[MEAM (force field)] NiCoMn2 in I-4m2: VRH shear modulus G = 57.76 GPa, Hill-averaged Young's modulus = 155.1 GPa, single-crystal elastic constant C11 = 217.5 GPa, single-crystal elastic constant C12 = 140.7 GPa, single-crystal elastic constant C13 = 136.1 GPa, single-crystal elastic constant C33 = 218.8 GPa
[r2SCAN meta-GGA] Ir4SbAs3Te4 in P1: ΔH_mix relative to IrAsTe (Pca21) and IrSbTe (Pca21) = 19.90 meV per atom
[PET-OMat-S (machine-learned potential)] (1 1 0) half-Heusler PtTbSb surface, 4.6 Å thick film: surface formation energy = 1.04 J/m²
[HSE06 hybrid DFT] (1 0 1) InAg2Y3 surface in P4/mmm, 13.7 Å thick film: WF = 3.38 eV